DFT results

Ba2Sb2O7 (space group Imma, orthorhombic), (1 1 0)-oriented surface, terminated by a half-occupied layer of O, with O and 2 O beneath, from the bulk band edges / hybrid DFT (HSE06) / EA 4.0 eV
SnTe (space group Pnma), (001) surface, ending in Sn over Te, from the bulk band edges / r²SCAN+rVV10 / EA 4.0 eV; vs expt.: SnTe (cubic, Fm-3m): electron affinity 4.5 eV (298 K)
2H-molybdenum disulphide, Cl-on-S substitution complexed with a Ti-on-Mo substitution / hybrid DFT (HSE06) / total magnetization for charge state q = 0 1 μ_B / total magnetization for charge state q = -1 0 μ_B
Rh2ErSi2 (space group I4/mmm, tetragonal), (1 0 1)-oriented surface, terminated by a half-occupied layer of Er, with Rh beneath / DFT (r2SCAN) / E_vac − EF 3.6 eV
MgCN2 (space group R-3m), Mg vacancy, in the growth that favours it most / r²SCAN with HSE06 band edges (remark: further charges may be stable) / defect formation energy at mid-gap 3.29 eV
InP0.622Sb0.378 (space group F-43m, cubic), random solid solution / r²SCAN+rVV10 / mean nearest-neighbor In–P bond distance 2.58 angstrom / mean nearest-neighbor In–Sb bond distance 2.78 angstrom
NdB3O6 (space group C2/c), B vacancy, site 4e at 0 0.78 0.25 / hybrid DFT (HSE06) (remark: 4f levels left out) / (1-/2-) thermodynamic transition level above the valence band edge 2.29 eV / (1-/2-) thermodynamic transition level below the conduction band edge 5.09 eV / (2-/3-) thermodynamic transition level above the valence band edge 2.50 eV / (2-/3-) thermodynamic transition level below the conduction band edge 4.88 eV
zinc-blende SiGe, C-on-Si substitution complexed with a P-on-Ge substitution, atomically ordered alloy / DFT (r2SCAN) (remark: C_Si–P_Ge(0) can rearrange into a lower defect; C_Si–P_Ge(-1) can rearrange into a lower defect) / (0/1-) thermodynamic transition level above the valence band edge 0.72 eV
15R-silicon carbide, P-on-C substitution, 3a site (0, 0, 0.32), most favorable growth conditions for the defect / r²SCAN with HSE06 band edges / formation energy (charge +1, Fermi level at VBM) -0.07 eV / formation energy (charge 0, Fermi level at VBM) 2.74 eV
A15 IrV3, (1 1 0)-oriented surface, V-terminated, with V and Ir beneath and, on the other side, V-terminated, with Ir beneath / DFT (r2SCAN) / average surface energy 3.38 J/m² / mean surface stress (fxx + fyy)/2 (tension positive) 1.8 N/m
Al2K3As3 (space group P2_1/m, monoclinic), Al interstitial, growth conditions most conducive to defect formation / r²SCAN+rVV10 with HSE06 band edges / formation energy (charge +3, Fermi level at VBM) 0.94 eV / formation energy (charge +2, Fermi level at VBM) 1.13 eV / formation energy (charge +1, Fermi level at VBM) 1.66 eV / formation energy (charge 0, Fermi level at VBM) 2.88 eV / formation energy (charge -1, Fermi level at VBM) 4.47 eV
V5Ba5O14 (space group P-3m1, trigonal), (01-11)-oriented surface, Ba-terminated, with O beneath / DFT (r2SCAN) / E_vac − EF 2.0 eV